DFT results

Calculations on the point defect Li$_\text{Sn}$ in PbSnSSe (R3m) (14.3% Li substitution) with GGA-PBE yield a lattice parameter along the a axis of 4.240 Å, a lattice parameter c of 20.66 Å, a doped-site bond distance d$_{avg}$, averaged over the 6 nearest neighbours of 2.915 Å and a lattice volume change on a per-atom basis of -2.690 %.
Calculations on CaMg$_4$Y (F$\bar{4}$3m) with GGA-PBEsol yield a lattice parameter along the a axis of 8.575 Å.
Calculations on beta-MoGe$_2$ with GGA-PBE yield a lattice parameter along the a axis of 3.335 Å and a lattice parameter c of 8.286 Å. Experiment gives MoGe2 (I4/mmm) a = 3.313, c = 8.195 Å (β, X-ray diffraction).
With r2SCAN meta-GGA, we obtain for KFeSe$_2$ (C2) a lattice parameter along the a axis of 7.364 Å, a b of 11.78 Å and a lattice parameter c of 5.665 Å.